Simulation summary

- Ti6IrPt in Pm-3, No. 200: DFT-r2SCAN magnetic moment per atom 0.10 μ_B/atom